DFT results

Formula	Space group	System	Theory	Ionization potential [eV]
ZrGe2O6	-	slab model of the (10-11) surface, ~12 Å thick, indexed on the ordered crystal's axes, outermost O replaced by Se	DFT (LDA)	6.15
Ca2MgO3	Immm	(010) surface, 11.6 Å film	hybrid DFT (HSE06)	5.13